Calculated properties

Sc$_2$GaN$_3$ (#139), (001) surface plane, 6.6 Å thick by DFT-r2SCAN → valence band maximum below the vacuum level 3.52 eV
ordered Ge$_{0.5}$Si$_{0.5}$O$_2$ (#14), (001) surface plane, 7.0 Å thick by DFT-PBEsol → valence band maximum below the vacuum level 7.25 eV
CdCl$_2$ (cadmium chloride) (#166), nanosheet, 1 ML by HSE06@PBE → valence band maximum below the vacuum level 8.92 eV
K2NaAlF6 (Fm-3m), (110) surface, 5.7 Å film by HSE06@PBE → valence band maximum below the vacuum level 9.14 eV
vacancy-ordered double perovskite cesium hexachloroplumbate(IV), (110) surface plane, 3.8 Å thick by DFT-PBE → valence band maximum below the vacuum level 7.11 eV
rhombohedral lithium niobate (#161), (11-20) surface plane, 7.7 Å thick by HSE06@PBE → valence band maximum below the vacuum level 8.33 eV
Ge$_2$NPO (#9), (010) surface plane, 9.3 Å thick by AM05 → valence band maximum below the vacuum level 5.52 eV
wurtzite boron phosphide (#186), (10-10) surface plane, 13.8 Å thick by DFT-PBEsol → valence band maximum below the vacuum level 4.92 eV
InGaO$_3$ (#148), (0001) surface plane, 14.3 Å thick by DFT-PBE → valence band maximum below the vacuum level 6.11 eV
Si$_5$C (#119), (100) surface plane, 7.1 Å thick hydrogen-passivated film by DFT-PBEsol → valence band maximum below the vacuum level 4.04 eV
halite (sodium chloride), (110) surface plane, 11.9 Å thick by WC → valence band maximum below the vacuum level 6.26 eV; vs observed: NaCl (Fm-3m): ionisation energy = 9 eV
NaSrAs (#189), (10-10) surface plane, 20.2 Å thick by PW91 → valence band maximum below the vacuum level 2.79 eV
Y$_2$Sc$_3$N$_5$ (#12), (100) surface plane, 19.1 Å thick by DFT (LDA) → valence band maximum below the vacuum level 2.97 eV
wurtzite boron nitride, (11-20) surface plane, 6.4 Å thick by DFT-PBEsol → valence band maximum below the vacuum level 6.52 eV
ordered In$_{0.5}$Ga$_{0.5}$Se (#160), nanosheet, 3-layer-thick film by HSE06@PBE (remark: doubtful) → valence band maximum below the vacuum level 5.92 eV
Bi$_3$SbTe$_6$ (#8), nanosheet, 2-layer-thick film by DFT (LDA) → valence band maximum below the vacuum level 5.16 eV
ordered HgS$_{0.5}$Se$_{0.5}$ (#156), (11-20) surface plane, 8.7 Å thick by HSEsol → valence band maximum below the vacuum level 6.25 eV
Al$_6$As$_5$P (#157), (10-10) surface plane, 12.0 Å thick by SCAN → valence band maximum below the vacuum level 5.71 eV
ordered InSe$_{0.5}$S$_{0.5}$ (#160), nanosheet, 4-layer-thick film by PBE+D3(BJ) (remark: doubtful) → valence band maximum below the vacuum level 5.92 eV
SnSeS (Imma), (110) surface, 10.6 Å film by DFT-r2SCAN → valence band maximum below the vacuum level 6.05 eV
ordered In$_{0.8}$Ga$_{0.2}$Sb (#160), (11-20) surface plane, 7.0 Å thick by DFT-r2SCAN → valence band maximum below the vacuum level 4.81 eV
HgTe (mercury telluride) (#216), (110) surface plane, 9.2 Å thick by DFT-HSE06 → valence band maximum below the vacuum level 5.29 eV; vs observed: HgTe (F-43m): ionisation energy = 5.5 eV (photoelectric threshold)
SrIn$_2$SbP (#186), (11-20) surface plane, 8.8 Å thick by DFT-PBE → valence band maximum below the vacuum level 3.69 eV
Al3PAs2 (Cc), (010) surface, 17.9 Å film by SCAN → valence band maximum below the vacuum level 5.70 eV
CdZnSb$_3$I (#9), (010) surface plane, 5.0 Å thick by DFT-PBE → valence band maximum below the vacuum level 4.15 eV
YSc2N3 (Immm), (010) surface, 9.4 Å film by revPBE → valence band maximum below the vacuum level 2.89 eV
HgZnS2 (P3m1), (11-20) surface, 3.9 Å film by HSE06@PBE → valence band maximum below the vacuum level 6.80 eV
PbSnOF$_2$ (#59), (100) surface plane, 8.0 Å thick by PBE+D3 → valence band maximum below the vacuum level 5.89 eV
orthorhombic lanthanum scandate, (100) surface plane, 5.8 Å thick by DFT-PBEsol → valence band maximum below the vacuum level 5.37 eV
PtS$_2$ (platinum disulfide) (#164), nanosheet, 4-layer-thick film by HSEsol → valence band maximum below the vacuum level 5.76 eV
ordered ZnS$_{0.75}$Se$_{0.25}$ (#156), (11-20) surface plane, 5.7 Å thick by DFT-PBEsol → valence band maximum below the vacuum level 6.13 eV
ordered InP$_{0.5}$Sb$_{0.5}$ (#156), (11-20) surface plane, 8.7 Å thick by DFT-PBE → valence band maximum below the vacuum level 4.94 eV